First-principles data

MACE-MPA-0 (machine-learned potential) predicts that Ni2TiZrGe4 (P4mm) (at 20 GPa) has a minimum optical phonon frequency ω_min at the Γ point (imaginary modes negative) of 107.6 cm^-1.